DFT results

When CoNiSi₄(01-12) surface in R-3m is calculated with the study of adsorption in HSE06+D4 (starting from r2SCAN's structures), the energy of adsorption of hydrogen from D4-corrected HSE06 is -0.52 eV, the CH₃ adsorption energy (HSE06+D4) is -0.06 eV and the E_ads(H) − E_ads(CH₃) (HSE06+D4) is -0.45 eV. When Li₂BaSnTe₄(100) surface in I-42m is calculated with the study of adsorption in HSE06+D4 (starting from r2SCAN+rVV10's structures) (remark: at this coverage), the energy of adsorption of hydrogen from D4-corrected HSE06 is 1.05 eV.